rock-salt HfN (Fm-3m)
functional: r²SCAN
G: 166 GPa
modulus of elasticity in tension: 416 GPa
measured: shear modulus 202 GPa (cubic), Young's modulus 420 GPa (ceramic, 298 K, 5% porosity)

Na2Li2Ru7Ga2Al6 (Cmcm), (010) surface
functional: r²SCAN+rVV10
E<sub>surf</sub>: 0.27 J m-2

KPt3Ga4 (P4/mmm)
functional: r²SCAN+rVV10
atomic volume: 18.9 Å³/atom

RhLa<sub>4</sub>Te<sub>3</sub> (I4<sub>1</sub>32)
functional: r²SCAN+rVV10
theoretical band gap: 0.00 eV